When a (101) slab of GaPtZr4 in #124 (8.4 Å thin film) is calculated with AM05, the work function is 3.20 eV.

When CoGaGe in #62 is calculated with PBEsol, the density of states within about 0.4 eV of the Fermi level is 0.588 states/eV per atom, the shear modulus (Hill average) is 57.05 GPa, the Young's modulus (Hill average) is 147.4 GPa and the Poisson's ratio (Hill average) is 0.292.

When a neutral Se-on-S antisite in FeSSe in #198 (24-atom simulation cell) is calculated with HSE06, the theoretical widest gap near the Fermi level is 1.780 eV and the theoretical gap between filled and empty levels is 1.780 eV.

We ran r2SCAN on a Zn-for-Ge substitution in L12 Fe3Ge (25% Zn-doped) and found that its density of states within about 0.4 eV of the Fermi level is 0.457 states/eV per atom, its spin polarisation near the Fermi level is -18.43 %, its net spin moment of the cell is 30.13 μB and its largest spin moment on one atom is 2.660 μB.

We ran PET-MAD-S 1.6 (machine-learned potential) on Cs2H6IrK in #225 and found that its bulk modulus is 23 GPa.

We ran WC on a neutral Ag vacancy in Ba4AgZn3 in Pmm2 (32-atom cell) and found that its density of states within about 0.4 eV of the Fermi level is 0.890 states/eV per atom.

When a (100) slab of RhRu3 in #44 (5.4 Å thin film) is calculated with PBEsol, the work function is 4.65 eV.

We ran r2SCAN on a neutral Pd-on-Zn antisite in MgPd2Zn in #123 (32-atom simulation cell) and found that its density of states within about 0.4 eV of the Fermi level is 0.249 states/eV per atom.

We ran HISS on Ga substituting for V (site 4 of 4) in VOF2 in P1 (1 in 12) (remark: doubtful: the cells may differ in a second way, such as a distortion that only some of them made, so their differences needn't come from the stated change) and found that its theoretical widest gap near the Fermi level is 2.457 eV and its theoretical gap between filled and empty levels is 2.457 eV.

We ran r2SCAN on the (001) surface of Pd4P in I41/a (8.3 Å film) and found that its density of states within about 0.2 eV of the Fermi level is 0.433 states/eV per atom.

We ran LDA on Ga4S3Se in #8 and found that its hole mass (harmonic mean over directions) is 0.318 m_e, its shear modulus (Hill average) is 23.07 GPa, its Young's modulus (Hill average) is 57.16 GPa, its highest zone-centre vibration of the computed cell is 362.4 cm⁻¹, its energy of mixing from GaSe and GaS in the R3m structure is 5.969 meV/atom and its Poisson's ratio (Hill average) is 0.239.

We ran PBEsol on a neutral vacancy on the Sc sublattice (13-fold site) in Sc3Se in #1 (Sc-rich environment, 32 atoms per supercell) (remark: doubtful: it relaxed to a cell whose proportions differ from the given one's by over 8%) and found that its defect formation energy is 1.30 eV.

When the (10-10) surface of ZrAu2Al in P63/mmc (7.6 Å film) is calculated with r2SCAN, the surface energy is 1.73 J/m².

When a (100) slab of Ag2Ca3F8 in #10 (13.3 Å thin film) is calculated with SevenNet-0 (machine-learned potential), the surface energy is 0.24 J/m².

When Pb substituting for Al in Pt3Al in I4/mcm (1 in 8) is calculated with PBEsol, the density of states within about 0.4 eV of the Fermi level is 0.544 states/eV per atom.

We ran PBEsol on the (100) surface of CoNi2Al4 in C2/m (8.7 Å film) and found that its surface energy is 1.68 J/m².

We ran PBEsol on Au substituting for Ti (15-fold site) in Ti5Si3 in P63/mcm (1 in 20) and found that its substitution energy is 1.24 eV.

We ran r²SCAN0 on In3O4Ta in #44 and found that its theoretical band gap is 2.69 eV.

We ran r2SCAN on a K-for-Sr substitution in O6SrV2 in #12 (on 1 of 6 sublattice sites) and found that its substitution energy is 5.27 eV.

When the (100) surface of ZrIn2Al in I4/mmm (10.3 Å film) is calculated with HSE06, the work function is 4.21 eV.

We ran r2SCAN on a Sb-for-Cu substitution in Cu2Se4SiZn in #31 (on 1 of 8 sublattice sites) (remark: doubtful: the cells may differ in a second way, such as a distortion that only some of them made, so their differences needn't come from the stated change) and found that its mean distance from the doped site to its 4 nearest neighbours is 2.715 Å.

We ran r2SCAN on CCrFe2Sn in #123 (remark: doubtful: it includes the strain energy of another functional's geometry) and found that its energy of formation is 0.19 eV per atom.

We ran HSE06 on a (11-20) slab of AsC2GaMn4 in #187 (4.4 Å thin film) and found that its theoretical band gap is 0.00 eV.

We ran SevenNet-0+D3(BJ) (machine-learned potential) on a (010) slab of CsHO7S2 in #2 (7.6 Å thin film) and found that its surface energy is 0.19 J/m².

We ran LDA on an Os-for-Fe substitution (next to 8 Fe) in Fe2Si in #164 (on 1 of 24 sublattice sites) (remark: doubtful: it includes the strain energy of another functional's geometry) and found that its substitution energy is 3.57 eV.

When a neutral Al-on-As antisite (next to 4 Al) in Al5As2GaP4 in #156 (pure-element reservoirs, 36-atom supercell) is calculated with HSE06 (remark: doubtful: it includes the strain energy of another functional's geometry), the defect formation energy is 4.35 eV.

We ran r²SCAN+SOC on Re7Si6U4 in #229 and found that its density of states within about 0.4 eV of the Fermi level is 0.805 states/eV per atom.

We ran PBEsol on FeNi2S4 in I41/amd and found that its density of states within about 0.4 eV of the Fermi level is 0.543 states/eV per atom.

We ran BEEF-vdW on Co2AlGa3 in Pn-3m and found that its energy of formation is -0.16 eV per atom.

We ran r²SCAN+rVV10 on a neutral Ag-on-Pd antisite in Ag4PdSr in #216 (24-atom simulation cell) and found that its density of states within about 0.4 eV of the Fermi level is 0.280 states/eV per atom.

When CoCu3Ni2Ru in #44 is calculated with r2SCAN, the mean distance from Ru to its 12 nearest neighbours is 2.589 Å.

We ran EAM (force field) on Co3Ni2 in #166 and found that its shear modulus (Hill average) is 70.06 GPa, its Young's modulus (Hill average) is 185.8 GPa, its elastic constant C11 is 300.7 GPa, its elastic constant C12 is 129.4 GPa, its elastic constant C13 is 104.6 GPa and its elastic constant C33 is 323.0 GPa.